Simulation summary

1. wurtzite AlN co-doped with Zn (16.7% of cation sites) and Si (16.7% of cation sites), film orientation (0001), -3% biaxial strain, Al32Zn8Si8N48 simulation cell, one quasi-random structure: DFT-PBEsol (remark: not checked against measurements) clamped static relative permittivity perpendicular to the c axis 8.59, ε33^S (static) 9.88
2. gas-phase silylation reaction SiCl(CH3)3 + Si2H6 → CH3SiCl(CH3)SiH3 + SiH3CH3: PW6B95-D3(BJ)//ωB97X-D3(BJ) (remark: not checked against measurements) activation enthalpy at 298 K relative to the separated reactants on the singlet surface 310.4 kJ mol⁻¹
3. gas-phase dissociation SiMe3(OPh)⁺ → SiMe2(OPh)⁺ + CH3: ωB97M-V//ωB97X-D3(BJ) (remark: not checked against measurements) 0 K dissociation energy 2.13 eV
4. pristine molybdenum (110) substrate, N atom (in C4H12N2Sn; bonded to 2 C and Sn, and to Mo of the surface) of reacted Sn(NMe2)4 (split into C4H12N2Sn (on Mo) and 2 × C2H6N (on Mo)), coverage 0.89 × 10¹⁴ cm⁻²: r²SCAN on r²SCAN+rVV10 geometries (remark: other products may be lower) Bader charge on N in the ground state -1.26 e, final-state partial charge on N from Bader analysis, including the charge of the core hole -1.21 e, Bader electrons gained by the adsorbate upon core-hole creation (overestimates the charge transfer) 0.69